First-principles data

* hydroxylated (-111) surface of monoclinic HfO2 with 2.3 terminal and 2.3 bridging OH groups per nm², surface O atom (bonded to 2 Hf, and to Zn of the adsorbate; 0.7 Å below the adsorbate-free surface's top heavy atom) beside the adsorbed product of the step O-ZnEt* + H2O → O-Zn(OH)* + C2H6 (earlier: ZnEt2 binds at O-H and loses Et as C2H6), coverage 0.76 per nm²: PBEsol ΔSCF on r²SCAN+rVV10 geometries (remark: its lab check passed, but had no case like this; the product may have lower forms) core-level O 1s binding energy (from the vacuum level of the adsorbate-free surface, calibrated to one measured line) 534.89 eV, core-level O 1s binding-energy shift (relative to the substrate's own line) -0.46 eV